According to HSE, In2Ga2NSb3 (space group Cm) (external pressure of 3 GPa) has a density of states within about 0.2 eV of the Fermi energy of 0.049 states/eV per atom.